Simulation summary

- MgO, phosphorus interstitial, defect charge of +3: PBEsol (partly with r2SCAN force constants) + T-matrix (remark: not checked against measurements; the defect's scattering is probably a little low; a charged defect's resonance can depend on the cell's size) lowest resonant phonon-scattering frequency (sharp or broad, from the scattering phase shifts) 4.6 THz
- rhombohedral GaInZnO₄ (R3m), cobalt-for-indium substitution, ordered model, charge q = 0: r2SCAN + T-matrix (remark: not checked against measurements; the real, disordered material conducts heat much less well) lowest resonant phonon-scattering frequency (sharp or broad, from the scattering phase shifts) 4.1 THz
- 3C-SiC (F-43m), Er on C's site, charge +3, Er relaxed off the site, like an interstitial beside a vacancy: r2SCAN + T-matrix (remark: not checked against measurements; the defect's scattering is probably a little low; a charged defect's resonance can depend on the cell's size) lowest resonant phonon-scattering frequency (sharp or broad, from the scattering phase shifts) 2.3 THz
- corundum (Al₂O₃), iron interstitial, defect charge +1, spin magnetic moment 3 μB: HSE06 (partly with r2SCAN force constants) + T-matrix (remark: not checked against measurements; the defect's scattering is probably a little low; a charged defect's resonance can depend on the cell's size; leaves out scattering by the defect's spin or reorientation) lowest resonant phonon-scattering frequency (sharp or broad, from the scattering phase shifts) 4.5 THz